DFT results

When NiSi (Pnma) is measured, the work function is 4.7 eV.
Task: estimate the r2SCAN result for the (001) surface of MnP-type NiSi (space group Pnma) (11.0 Å film).
Answer: electron work function 4.49 eV

Q: What does LDA give for the (11-20) surface of rhenium nitride (Re3N) (space group P-6m2) (5.6 Å slab)?
A: The electron work function is 4.92 eV.